First-principles data

When HfS in No. 186 is calculated with r2SCAN+rVV10, the energy relative to the P-6m2 structure is 575.4 meV/atom.

When CaY$_{3}$ in No. 123 is calculated with DFT-HSE06 (remark: doubtful: it includes the strain energy of another functional's geometry), the energy relative to the P-6m2 structure is 47.59 meV/atom.

We ran RPA@r2SCAN on HfTe in No. 186 and found that its energy relative to the P-6m2 structure is 523.0 meV/atom.